DFT results

At the HSE06@PBE level, Zn2SSe (space group P3m1, #156) (+1.5% (0001) biaxial strain) shows a calculated lowest direct band-gap energy E_dir of 2.544 eV.
According to PBEsol+D3, Sb2SSeI2 (space group Pmn21, #31) (+1.8% shear deformation between [100] and [001]) has a calculated lowest direct band-gap energy E_dir of 1.411 eV.
According to PBE0@PBE, Cd2HgS2Se (space group P3m1, #156) has a calculated lowest direct band-gap energy E_dir of 1.604 eV.
At the r²SCAN+D3(BJ) level, MgCd2SnO4 (space group Amm2) (-2% uniaxial strain along [010]) shows a calculated lowest direct band-gap energy E_dir of 0.782 eV.
At the TPSS level, MgSiP2O8 (space group Amm2, #38) shows a calculated lowest direct band-gap energy E_dir of 3.936 eV.
At the HSE03 level, a freestanding sheet of TiPtS3Se shows a calculated lowest direct band-gap energy E_dir of 1.677 eV.
According to PBE0@PBE, HgAsNI2 (space group Amm2) (on the lattice of HgPNI2) has a calculated lowest direct band-gap energy E_dir of 2.818 eV.
At the r²SCAN level, In2AlAs3 (space group Imm2, #44) shows a calculated lowest direct band-gap energy E_dir of 0.805 eV.